Calculated properties

We ran PBE0-D3(BJ)//ωB97X-D3(BJ) on the gas-phase dissociative ionization e⁻ + AsH(OH) → As(OH)⁺ + H + 2 e⁻ (remark: not checked against measurements) and found that its thermochemical threshold energy at 0 K is 11.23 eV.
We ran r2SCAN-D4//ωB97X-D3(BJ) on the gas-phase EI fragmentation pathway BHCl + e⁻ → BCl + H⁺ + 2e⁻ (remark: not checked against measurements) and found that its thermochemical threshold energy at 0 K is 16.61 eV.
We ran ωB97M-V//ωB97X-D3(BJ) on the gas-phase dissociative ionization e⁻ + W(SiMe3)F5 → W(SiMe3)F4 + F⁺ + 2 e⁻ (remark: not checked against measurements) and found that its thermochemical threshold energy at 0 K is 21.66 eV.
We ran r2SCAN-D4//ωB97X-D3(BJ) on the gas-phase dissociative electron attachment e⁻ + [AlMe2(OiPr)]2 → AlMe2(OiPr)⁻ + AlMe2(OiPr) (remark: not checked against measurements) and found that its thermochemical threshold energy at 0 K is 2.52 eV.
We ran ωB97M-V//ωB97X-D3(BJ) on the gas-phase ion-pair formation e⁻ + TaF5(PMe3) → TaF5⁻ + PMe3⁺ + e⁻ (remark: not checked against measurements) and found that its thermochemical threshold energy at 0 K is 7.85 eV.
We ran r2SCAN-D4//ωB97X-D3(BJ) on the gas-phase dissociative electron attachment e⁻ + Si(iPr)F3 → SiF3⁻ + iPr (remark: not checked against measurements) and found that its thermochemical threshold energy at 0 K is 1.48 eV.
We ran CCSD(T)//ωB97X-D3(BJ) on the gas-phase ion-pair formation e⁻ + CClBr2I → CClBrI⁺ + Br⁻ + e⁻ (remark: not checked against measurements) and found that its thermochemical threshold energy at 0 K is 6.71 eV.
We ran ωB97M-V//ωB97X-D3(BJ) on the gas-phase dissociative electron attachment e⁻ + InHI2 → InHI + I⁻ (remark: not checked against measurements) and found that its thermochemical threshold energy at 0 K is -0.18 eV.
When the gas-phase dissociative ionization e⁻ + iPrNH2 → (CH3)2CNH2⁺ + H + 2 e⁻ (parent molecule: isopropylamine) is calculated with r2SCAN-D4//ωB97X-D3(BJ), the thermochemical threshold energy at 0 K is 8.93 eV.
When the gas-phase dissociative ionization e⁻ + Ti(iPr)Cl3 → Ti(iPr)Cl2⁺ + Cl + 2 e⁻ is calculated with r2SCAN-D4//ωB97X-D3(BJ) (remark: not checked against measurements), the thermochemical threshold energy at 0 K is 11.72 eV.
When the gas-phase dissociative electron attachment e⁻ + AlH2(nBu) → AlH2⁻ + nBu is calculated with ωB97M-V//ωB97X-D3(BJ) (remark: not checked against measurements), the thermochemical threshold energy at 0 K is 2.31 eV.
We ran PBE0-D3(BJ)//ωB97X-D3(BJ) on the gas-phase dissociative ionization e⁻ + disilazane → SiH3NH + SiH3⁺ + 2 e⁻ (remark: not checked against measurements) and found that its thermochemical threshold energy at 0 K is 12.65 eV.
We ran CCSD(T)//ωB97X-D3(BJ) on dissociative electron capture by gaseous BOF2 to give BOF⁻ and atomic fluorine (remark: not checked against measurements) and found that its thermochemical threshold energy at 0 K is 3.21 eV.
We ran r2SCAN-D4//ωB97X-D3(BJ) on the gas-phase EI fragmentation pathway IrOCl2 + e⁻ → IrOCl + Cl⁺ + 2e⁻ (remark: not checked against measurements) and found that its thermochemical threshold energy at 0 K is 16.32 eV.
When dissociative ionization of gas-phase SiFBr2 by electron impact to give SiBr2⁺ + F + 2e⁻ is calculated with ωB97M-V//ωB97X-D3(BJ) (remark: not checked against measurements), the thermochemical threshold energy at 0 K is 13.78 eV.
When the gas-phase ion-pair formation e⁻ + IrOF3 → IrF3⁺ + O⁻ + e⁻ is calculated with PBE0-D3(BJ)//ωB97X-D3(BJ) (remark: not checked against measurements; includes a large, rough spin-orbit shift; a ground state's spin is unsure), the thermochemical threshold energy at 0 K is 13.23 eV.
When the gas-phase dissociative electron attachment e⁻ + RuH2(CO) → RuH(CO)⁻ + H is calculated with CCSD(T)//ωB97X-D3(BJ) (remark: not checked against measurements; a ground state's spin is unsure), the thermochemical threshold energy at 0 K is 1.85 eV.
When H⁻ production by DEA to gas-phase GaH3(C2H4) with GaH2(C2H4) as the neutral fragment is calculated with CCSD(T)//ωB97X-D3(BJ) (remark: not checked against measurements), the thermochemical threshold energy at 0 K is 2.29 eV.
When the gas-phase ion-pair formation e⁻ + GaMe2(CF3) → GaMe(CF3)⁺ + CH3⁻ + e⁻ is calculated with B2GP-PLYP-D3(BJ)//ωB97X-D3(BJ) (remark: not checked against measurements), the thermochemical threshold energy at 0 K is 10.26 eV.
We ran ωB97M-V//ωB97X-D3(BJ) on the gas-phase dissociative electron attachment e⁻ + TaCpCl4 → TaCpCl3⁻ + Cl (remark: not checked against measurements; a ground state's spin is unsure) and found that its thermochemical threshold energy at 0 K is 1.78 eV.
We ran B2GP-PLYP-D3(BJ)//ωB97X-D3(BJ) on the gas-phase ion-pair formation e⁻ + InMe2 → InMe⁺ + CH3⁻ + e⁻ (remark: not checked against measurements) and found that its thermochemical threshold energy at 0 K is 8.37 eV.
When the gas-phase ion-pair formation e⁻ + RhCp(CO)(py) → RhCp(py)⁻ (rearranged) + CO⁺ + e⁻ (py: pyridine) is calculated with ωB97M-V//ωB97X-D3(BJ) (remark: not checked against measurements), the thermochemical threshold energy at 0 K is 14.94 eV.
When the gas-phase dissociative electron attachment e⁻ + Zr(OMe)4(CO) → Zr(OMe)4⁻ + CO is calculated with PBE0-D3(BJ)//ωB97X-D3(BJ) (remark: not checked against measurements), the thermochemical threshold energy at 0 K is 0.60 eV.
When the reaction CaBr(g) + e⁻ → Ca⁺(g) + Br⁻(g) + e⁻ is calculated with PBE0-D3(BJ)//ωB97X-D3(BJ) (remark: not checked against measurements), the thermochemical threshold energy at 0 K is 6.45 eV.